{"formula": "AlInSc4N6", "sg": "Pmm2", "xc": "HSE06", "computed max. energy gap near EF [eV]": 1.677, "computed electronic gap between occupied and empty levels [eV]": 1.677}
{"formula": "YKTe2", "sg": "R-3m", "case": "(10-10) surface plane, 7.7 Å film", "xc": "sX-LDA", "electron affinity χ [eV]": 4.16}